Simulation summary

formula & symmetry & system & method & remark & result \\
\hline
TaVPt$_{2}$Al$_{2}$ & P$\bar{4}$m2 & - & LDA & - & elastic constant C44 88.33 GPa; Poisson's ratio (Hill average) 0.321; longitudinal speed of sound in a polycrystal 5.097 km/s; transverse speed of sound in a polycrystal 2.619 km/s; elastic Debye temperature 339.7 K \\
BaO$_{3}$ & Aea2 & at 2.5 gigapascals & r2SCAN & - & volume 16.0 Å³ per atom \\
TiTaGaAl & Pmmm & - & HSE06 & - & transverse speed of sound in a polycrystal 3.104 km/s; elastic Debye temperature 408.1 K \\
B$_{2}$NP & I$\bar{4}$2d & - & LDA & doubtful: it includes the strain energy of another functional's geometry & energy of formation -0.62 eV per atom \\
AuCuGa$_{2}$Te$_{4}$ & I$\bar{4}$2m & - & r2SCAN & - & lowest optical phonon at the zone centre (negative if imaginary) 35.52 cm⁻¹ \\
Li7TaO6 & R3 & +2.4% biaxial strain in the (0001) plane & r2SCAN & - & calculated smallest direct gap 5.151 eV \\
platinum digermanide (PtGe$_{2}$) & Fm$\bar{3}$m & - & rev-vdW-DF2 & - & energy of formation -0.27 eV per atom \\
PbTe2 & I4/mcm & - & r2SCAN & without LO-TO splitting & top optical phonon 180 cm⁻¹ \\
MgSc$_{3}$FeCo & I4/mmm & - & r2SCAN & - & calculated band gap 0.00 eV \\
CoSnCl$_{5}$F & P1 & at 1 gigapascals & HISS & - & largest spin moment on one atom 2.711 μB \\
La3In2Ge & P-3m1 & - & HSE06 & - & energy of formation -0.67 eV per atom \\
SrAg2S2 & P-3m1 & - & PBEsol & - & elastic Debye temperature 259.9 K \\
Zn$_{2}$AlIn$_{3}$O$_{8}$ & R$\bar{3}$m & - & HSE06 & - & calculated band gap 3.34 eV \\
InAl$_{5}$N$_{6}$ & P31m & - & r2SCAN+D3(BJ) & - & highest zone-centre vibration of the computed cell 784.4 cm⁻¹ \\
InGa$_{3}$NSb$_{3}$ & P3m1 & - & HISS & - & density of states within about 0.2 eV of the Fermi level 0.100 states/eV per atom \\
Sb2S2Te & C2/m & - & PET-OMAD-S+D3(BJ) (machine-learned potential) & - & highest zone-centre vibration of the computed cell 267.1 cm⁻¹ \\
Ba$_{2}$Cd$_{3}$Ag & R$\bar{3}$m & constrained to the Ba$_{2}$Mg$_{3}$Ag lattice & HSE03+SOC & - & density of states within about 0.2 eV of the Fermi level 0.805 states/eV per atom \\
Lu$_{2}$YAlO$_{6}$ & R$\bar{3}$ & - & r2SCAN & doubtful: two programs disagree under PBEsol & calculated smallest direct gap 4.666 eV \\
PdSiTe & F$\bar{4}$3m & - & AM05 & - & bulk modulus 102 GPa \\
ScAuO$_{2}$ & P6$_{3}$/mmc & - & HSE06 & - & volume 13.8 Å³ per atom \\
YPt$_{4}$In & F$\bar{4}$3m & - & HSE06 & - & lowest optical phonon at the zone centre (negative if imaginary) -39.28 cm⁻¹ \\
Heusler MnFe$_{2}$Si & - & +1.5% [001] uniaxial strain, lateral dimensions fixed & HSE06 & doubtful; without LO-TO splitting & top optical phonon 480 cm⁻¹ \\
Sr2NiZnN & P4/mmm & - & AM05 & - & volume 20.6 Å³ per atom \\
Pb$_{4}$HgS$_{3}$Se$_{2}$ & R3m & - & PBEsol & - & hole mass (harmonic mean over directions) 0.346 m_e \\